Computed values

At the PET-MAD-S 1.6 (machine-learned potential) level, SbSO (space group I4/mmm) (+2% uniaxial strain along [110]) shows a lowest optical phonon at the zone centre (negative if imaginary) of -95.03 cm⁻¹.

At the DFT (r2SCAN) level, orthorhombic Ra3SrSe4 (space group Cmmm) (remark: doubtful) shows an electron effective mass of 0.44 m_e.